Computed values

Formula; Space group; System; Theory; Minimum F-Mo distance [Å]; Minimum F-N distance [Å]; Distance from F to the nearest ideal Mo lattice site (vacant) [Å]; off-centre distance of F from the nearest N vacancy site [Å]
MoN; Pnma; F trapped at a vacancy of Mo, F next to 2 Mo and 3 N, host N displaced off the lattice sites; DFT (r2SCAN); 2.07; 2.18; 0.94; 1.5